Simulation summary

r2SCAN meta-GGA run on Co3Ge (Pm-3m, No. 221) finished: ρ_calc = 8.940 g/cm^3, mean NN distance = 2.540 angstrom, cell length a = 3.592 angstrom, ⟨d_NN⟩ (Co site, 12-fold coordination) = 2.540 angstrom
DFT-LDA run on TiAlC2 (P4/mmm) finished: DOS near E_F (about ±0.2 eV) = 0.518 states/eV per atom, average electron speed at the Fermi level = 4.325 10⁵ m/s, isotropic shear modulus μ (Hill approximation) = 115.6 GPa, Young's modulus (Voigt–Reuss–Hill average) = 298.7 GPa, C11 = 415.1 GPa, C12 = 187.4 GPa
PET-OMat-S (machine-learned potential) run on KBaAs (F-43m) finished: compression modulus = 20 GPa
r2SCAN meta-GGA run on AlB2N3 (P63mc, No. 186), at 12 GPa finished: dilatation ΔV/V = -3.735 %
HSE06 hybrid DFT run on Bi2LaSb (C2/m, No. 12) finished: calculated energy gap = 0.0 eV
SevenNet-l3i5 (machine-learned potential) run on KB2AsO6 (R-3, No. 148) finished: V/N = 12 A^3/atom
MVS run on Hf2TiFe6Sn3 (Immm) finished: DOS near E_F (about ±0.4 eV) = 0.495 states/eV per atom
HSEsol run on Ta2PtPd (Cmmm), +0.5% biaxial strain in the (001) plane (remark: without LO-TO splitting) finished: ω_max(Γ) = 210 1/cm